Q: What does DD-PBE0 on HSE06 geometries give for a Na-for-Al substitution in wurtzite AlN (charge 0, spin 1, about Cs symmetry, nucleus: Al with 4 N at 1.87 to 1.91 Å, 1.91 Å from the atom with the most spin, mean of 2 alike)?
A: The ²⁷Al CQ is 6.31 MHz and the local spin population from Voronoi analysis is 0.000 electrons.

Q: What does HSE06 give for a C-for-O substitution adjacent to a Cl-for-O substitution in α-Al₂O₃ (R-3c) (charge 0, spin 1/2, about C1 symmetry, nucleus: Al with 5 O at 1.89 to 2.06 Å and 1 C at 1.91 Å, 1.91 Å from the atom with the most spin)?
A: The ²⁷Al CQ is -13.9 MHz, the EFG asymmetry (Vxx − Vyy)/Vzz is 0.19, the local spin population from Voronoi analysis is 0.015 electrons, the local s-channel spin population (PAW-sphere projection) is -0.002 electrons and the d-orbital spin population in the atom's PAW sphere is 0.005 electrons.

Task: estimate the r²SCAN on HSE06 geometries result for an Al-for-Hf substitution adjacent to Li in an interstitial position in monoclinic HfO₂ (charge +1, spin 1/2, about C1 symmetry, nucleus: Al with 5 O at 1.82 to 1.95 Å and 1 Li at 2.41 Å, part of the defect, 1.9 Å from the atom with the most spin).
Answer: ²⁷Al CQ 4.45 MHz and local spin population from Voronoi analysis -0.005 electrons

Task: estimate the PBEsol on HSE06 geometries result for Al on Sn's site next to Al on Sn's site in rutile SnO2 (P42/mnm) (charge -1, spin 1/2, about Cs symmetry, nucleus: Al with 6 O at 1.87 to 2.16 Å, part of the defect, 2.16 Å from the atom with the most spin).
Answer: ²⁷Al CQ -3.33 MHz and local spin population from Voronoi analysis -0.006 electrons

Q: What does r²SCAN on HSE06 geometries give for an Al-for-B substitution adjacent to an Al-for-B substitution in hexagonal BN (at the measured lattice, charge +1, spin 1/2, about C2 symmetry, nucleus: Al with 4 N at 1.75 to 2.02 Å, part of the defect, 1.8 Å from the atom with the most spin, mean of 2 alike)?
A: The ²⁷Al CQ is -12.2 MHz and the local spin population from Voronoi analysis is 0.000 electrons.

Task: estimate the r²SCAN on HSE06 geometries result for an Al-for-Y substitution adjacent to a Zr-for-Y substitution in cubic Y₂O₃ (Ia-3) (charge 0, spin 1/2, on the Y site with 6 O at a mean 2.28 Å and the Y site with 6 O at a mean 2.28 Å, about C1 symmetry, nucleus: Al with 4 O at 1.82 to 1.86 Å, part of the defect, 3.26 Å from the atom with the most spin).
Answer: ²⁷Al CQ -10.0 MHz and local spin population from Voronoi analysis 0.009 electrons